Calculated properties

[DFT-PBE] titanium aluminide (#187): volume = 16.7 Å³/atom